DFT results

Cs2YbI2Br2 (I4/mmm) by the free ion's multiplets -> theoretical free-ion effective moment per f ion at room temperature 0.00 μ_B